Computed values

We ran rVV10 on YLu3Zn2In2 (I4mm) (remark: doubtful: it includes the strain energy of another functional's geometry) and found that its enthalpy of mixing ΔH<sub>mix</sub> from the P4/mmm end members Y<sub>2</sub>ZnIn and Lu<sub>2</sub>ZnIn is 1.021 meV per atom.